formula	symmetry	method	G_Hill [GPa]	Young's modulus (Voigt–Reuss–Hill average) [GPa]	highest phonon frequency at q = 0 for the cell used in the calculation [cm-1]	E_mix (ref. GeSiO4 and SnSiO4, both Cmmm) [meV/atom]	Poisson's ratio (Voigt–Reuss–Hill average)	vL (polycrystal) [km/s]
Ge1 O8 Si2 Sn1	Immm, #71	MACE-MPA-0+D3(BJ) (machine-learned potential)	142.0	357.2	895.8	25.42	0.258	8.880